Calculated properties

Task: estimate the DFT (r2SCAN) result for PbAu3Pd4 (I4/mmm).
Answer: per-atom electron population of the occupied Pb(6p) states 2.5 and DOS-weighted average of E − EF over occupied Pb 6p states -4.23 eV

Task: estimate the r2SCAN+rVV10 result for VTeSe4 (P-1).
Answer: per-atom electron population of the occupied V(3d) states 3.8, DOS-weighted average of E − EF over occupied V 3d states -2.36 eV, per-atom electron population of the occupied Te(5s) states 1.9, DOS-weighted average of E − EF over occupied Te 5s states -10.93 eV, per-atom electron population of the occupied Te(5p) states 4.1 and DOS-weighted average of E − EF over occupied Te 5p states -2.43 eV

Task: estimate the DFT (r2SCAN) result for Ca2Cu4AuGe3 (P-4m2).
Answer: per-atom electron population of the occupied Cu(3d) states 9.7, DOS-weighted average of E − EF over occupied Cu 3d states -3.27 eV, per-atom electron population of the occupied Au(5d) states 9.7, DOS-weighted average of E − EF over occupied Au 5d states -5.03 eV, per-atom electron population of the occupied Ge(4s) states 1.6 and DOS-weighted average of E − EF over occupied Ge 4s states -8.71 eV

Q: What does r2SCAN+rVV10 give for BaTe2F10 (C2/c)?
A: The per-atom electron population of the occupied F(2p) states is 5.6 and the occupied F 2p band centre relative to the VBM is -3.02 eV.

Q: What does DFT (r2SCAN) give for MnEuH5 (Pnma)?
A: The per-atom electron population of the occupied Eu(5d) states is 1.6, the DOS-weighted average of E − EF over occupied Eu 5d states is -4.66 eV, the per-atom electron population of the occupied Eu(4f) states is 6.8, the DOS-weighted average of E − EF over occupied Eu 4f states is -0.35 eV, the per-atom electron population of the occupied Mn(3d) states is 5.8 and the DOS-weighted average of E − EF over occupied Mn 3d states is -2.91 eV.

Task: estimate the DFT (r2SCAN) result for Ga3PtLa3 (Imm2).
Answer: per-atom electron population of the occupied Ga(4s) states 1.1, DOS-weighted average of E − EF over occupied Ga 4s states -6.19 eV, per-atom electron population of the occupied Ga(4p) states 2.2 and DOS-weighted average of E − EF over occupied Ga 4p states -1.81 eV

Task: estimate the r2SCAN+U result for TaCr2BiO8 (Cmmm).
Answer: per-atom electron population of the occupied Ta(5d) states 2.3, occupied Ta 5d band centre relative to the VBM -4.79 eV, per-atom electron population of the occupied O(2p) states 5.0 and occupied O 2p band centre relative to the VBM -3.46 eV

Q: What does r2SCAN+rVV10 give for ReAg2CsBr8 (P-1)?
A: The per-atom electron population of the occupied Cs(5p) states is 6.0, the DOS-weighted average of E − EF over occupied Cs 5p states is -7.32 eV, the per-atom electron population of the occupied Ag(4d) states is 9.8, the DOS-weighted average of E − EF over occupied Ag 4d states is -2.77 eV, the per-atom electron population of the occupied Re(5d) states is 5.2 and the DOS-weighted average of E − EF over occupied Re 5d states is -3.11 eV.

Q: What does r2SCAN+rVV10 give for C2H6NO4RbS2 (P2_1/c)?
A: The per-atom electron population of the occupied Rb(4p) states is 6.0, the occupied Rb 4p band centre relative to the VBM is -8.30 eV, the per-atom electron population of the occupied C(2p) states is 3.4, the occupied C 2p band centre relative to the VBM is -4.44 eV, the per-atom electron population of the occupied O(2p) states is 4.9 and the occupied O 2p band centre relative to the VBM is -2.72 eV.

Q: What does DFT (r2SCAN) give for InCo2Gd (Pmma)?
A: The per-atom electron population of the occupied Gd(5d) states is 2.4, the DOS-weighted average of E − EF over occupied Gd 5d states is -2.51 eV, the per-atom electron population of the occupied Gd(4f) states is 7.0, the DOS-weighted average of E − EF over occupied Gd 4f states is -5.37 eV, the per-atom electron population of the occupied Co(3d) states is 7.7 and the DOS-weighted average of E − EF over occupied Co 3d states is -2.78 eV.

Task: estimate the DFT (r2SCAN) result for PbZn2Cs4Ge (Amm2).
Answer: per-atom electron population of the occupied Cs(5p) states 6.0, occupied Cs 5p band centre relative to the VBM -10.36 eV, per-atom electron population of the occupied Zn(3d) states 10, occupied Zn 3d band centre relative to the VBM -7.10 eV, per-atom electron population of the occupied Pb(6s) states 1.8 and occupied Pb 6s band centre relative to the VBM -7.99 eV

Task: estimate the DFT (r2SCAN) result for Sn2SbO6 (P4_2/mnm).
Answer: per-atom electron population of the occupied Sb(5p) states 1.2, DOS-weighted average of E − EF over occupied Sb 5p states -7.47 eV, per-atom electron population of the occupied O(2p) states 5.0 and DOS-weighted average of E − EF over occupied O 2p states -5.72 eV

Q: What does r2SCAN+U give for USrLi2F8 (I-4)?
A: The per-atom electron population of the occupied U(6d) states is 1.1, the occupied U 6d band centre relative to the VBM is -5.57 eV, the per-atom electron population of the occupied U(5f) states is 2.5, the occupied U 5f band centre relative to the VBM is -1.09 eV, the per-atom electron population of the occupied F(2p) states is 5.6 and the occupied F 2p band centre relative to the VBM is -4.49 eV.

Task: estimate the DFT (r2SCAN) result for Ga2Zn3Y2 (C2/m).
Answer: per-atom electron population of the occupied Y(4d) states 2.4, DOS-weighted average of E − EF over occupied Y 4d states -2.03 eV, per-atom electron population of the occupied Zn(3d) states 9.9, DOS-weighted average of E − EF over occupied Zn 3d states -7.51 eV, per-atom electron population of the occupied Ga(4s) states 1.3 and DOS-weighted average of E − EF over occupied Ga 4s states -6.52 eV

Q: What does r2SCAN+U give for Mn2Fe3TiP6O24 (P1)?
A: The per-atom electron population of the occupied P(3p) states is 1.0, the occupied P 3p band centre relative to the VBM is -5.74 eV, the per-atom electron population of the occupied O(2p) states is 5.1 and the occupied O 2p band centre relative to the VBM is -3.54 eV.

Task: estimate the r2SCAN+U result for ZnMnTiP3O12 (Cc).
Answer: per-atom electron population of the occupied P(3p) states 1.0, occupied P 3p band centre relative to the VBM -6.30 eV, per-atom electron population of the occupied O(2p) states 5.1 and occupied O 2p band centre relative to the VBM -4.09 eV

Q: What does DFT (r2SCAN) give for AgSbO3 (C2/m)?
A: The per-atom electron population of the occupied Ag(4d) states is 9.9, the occupied Ag 4d band centre relative to the VBM is -1.68 eV, the per-atom electron population of the occupied Sb(5s) states is 0.7, the occupied Sb 5s band centre relative to the VBM is -9.05 eV, the per-atom electron population of the occupied Sb(5p) states is 1.1 and the occupied Sb 5p band centre relative to the VBM is -5.65 eV.

Task: estimate the DFT (r2SCAN) result for Al3PtMg2 (P6_3/mmc).
Answer: per-atom electron population of the occupied Pt(5d) states 9.1, DOS-weighted average of E − EF over occupied Pt 5d states -4.30 eV, per-atom electron population of the occupied Al(3p) states 2.8 and DOS-weighted average of E − EF over occupied Al 3p states -3.83 eV

Task: estimate the r2SCAN+U+rVV10 result for Ga2MnBr2Cl6 (C2/m).
Answer: per-atom electron population of the occupied Mn(3d) states 5.2, occupied Mn 3d band centre relative to the VBM -2.76 eV, per-atom electron population of the occupied Ga(4s) states 0.9, occupied Ga 4s band centre relative to the VBM -7.87 eV, per-atom electron population of the occupied Ga(4p) states 1.5 and per-atom electron population of the occupied Br(4p) states 5.3

Task: estimate the DFT (r2SCAN) result for In2MgBa2 (C2/m).
Answer: per-atom electron population of the occupied Ba(5p) states 6.0, DOS-weighted average of E − EF over occupied Ba 5p states -14.12 eV, per-atom electron population of the occupied In(5s) states 1.5, DOS-weighted average of E − EF over occupied In 5s states -5.23 eV, per-atom electron population of the occupied In(5p) states 3.1 and DOS-weighted average of E − EF over occupied In 5p states -1.27 eV

Q: What does r2SCAN+rVV10 give for C24H35I2NO5 (P1)?
A: The per-atom electron population of the occupied N(2p) states is 2.9, the occupied N 2p band centre relative to the VBM is -7.12 eV, the per-atom electron population of the occupied I(5p) states is 5.3 and the occupied I 5p band centre relative to the VBM is -0.62 eV.

Q: What does r2SCAN+rVV10 give for C18H11BrN3O4Re (P-1)?
A: The per-atom electron population of the occupied Re(5d) states is 5.8, the occupied Re 5d band centre relative to the VBM is -2.14 eV, the per-atom electron population of the occupied C(2p) states is 2.6, the occupied C 2p band centre relative to the VBM is -5.23 eV, the per-atom electron population of the occupied O(2p) states is 4.5 and the occupied O 2p band centre relative to the VBM is -5.53 eV.

Task: estimate the DFT (r2SCAN) result for Fe2As3S (Pm).
Answer: per-atom electron population of the occupied S(3p) states 4.4 and DOS-weighted average of E − EF over occupied S 3p states -4.67 eV

Task: estimate the DFT (r2SCAN) result for PdNi3V2 (Pmm2).
Answer: per-atom electron population of the occupied V(3d) states 3.9, DOS-weighted average of E − EF over occupied V 3d states -2.14 eV, per-atom electron population of the occupied Ni(3d) states 8.8, DOS-weighted average of E − EF over occupied Ni 3d states -2.15 eV, per-atom electron population of the occupied Pd(4d) states 9.2 and DOS-weighted average of E − EF over occupied Pd 4d states -3.96 eV

Q: What does DFT (r2SCAN) give for Ti2NbGa3 (Cmmm)?
A: The per-atom electron population of the occupied Ti(3d) states is 2.9, the DOS-weighted average of E − EF over occupied Ti 3d states is -1.63 eV, the per-atom electron population of the occupied Nb(4d) states is 4.4, the DOS-weighted average of E − EF over occupied Nb 4d states is -2.29 eV, the per-atom electron population of the occupied Ga(4s) states is 1.0 and the DOS-weighted average of E − EF over occupied Ga 4s states is -7.20 eV.

Q: What does r2SCAN+U give for Pb3Cu3(PO4)4 (C2/c)?
A: The per-atom electron population of the occupied P(3p) states is 1.1, the occupied P 3p band centre relative to the VBM is -5.23 eV, the per-atom electron population of the occupied O(2p) states is 5.0 and the occupied O 2p band centre relative to the VBM is -3.10 eV.

Q: What does r2SCAN+U give for Ni6OF11 (Pm)?
A: The per-atom electron population of the occupied Ni(3d) states is 8.1, the occupied Ni 3d band centre relative to the VBM is -2.35 eV, the per-atom electron population of the occupied O(2p) states is 4.8, the occupied O 2p band centre relative to the VBM is -3.11 eV, the per-atom electron population of the occupied F(2p) states is 5.7 and the occupied F 2p band centre relative to the VBM is -3.87 eV.

Q: What does DFT (r2SCAN) give for Ca3Ag5 (P-62m)?
A: The per-atom electron population of the occupied Ag(4d) states is 9.9 and the DOS-weighted average of E − EF over occupied Ag 4d states is -5.06 eV.

Q: What does DFT (r2SCAN) give for GaIrCoMg (F-43m)?
A: The per-atom electron population of the occupied Co(3d) states is 7.9, the DOS-weighted average of E − EF over occupied Co 3d states is -1.75 eV, the per-atom electron population of the occupied Ir(5d) states is 8.4, the DOS-weighted average of E − EF over occupied Ir 5d states is -2.70 eV, the per-atom electron population of the occupied Ga(4s) states is 1.3 and the DOS-weighted average of E − EF over occupied Ga 4s states is -7.52 eV.

Q: What does r2SCAN+rVV10 give for BiAuCaBa (F-43m)?
A: The per-atom electron population of the occupied Bi(6p) states is 4.7 and the occupied Bi 6p band centre relative to the VBM is -1.58 eV.

Task: estimate the r2SCAN+rVV10 result for Fe2FrS3 (Cmcm).
Answer: per-atom electron population of the occupied Fe(3d) states 6.4, occupied Fe 3d band centre relative to the VBM -3.12 eV, per-atom electron population of the occupied S(3p) states 4.8 and occupied S 3p band centre relative to the VBM -2.87 eV

Task: estimate the DFT (r2SCAN) result for AlAg3Ba2 (Fmmm).
Answer: per-atom electron population of the occupied Ba(5p) states 6.0, DOS-weighted average of E − EF over occupied Ba 5p states -14.05 eV, per-atom electron population of the occupied Ag(4d) states 9.9, DOS-weighted average of E − EF over occupied Ag 4d states -4.96 eV, per-atom electron population of the occupied Al(3p) states 2.8 and DOS-weighted average of E − EF over occupied Al 3p states -1.63 eV